DFT results

crystal	space group	system	functional	d_max from In to its first coordination shell [Å]	mean transverse normal strain [%]
ScInS3	P2_1/m	uniaxial strain ∥ [010]: +1.5%	HSE06+D3	2.576	-0.407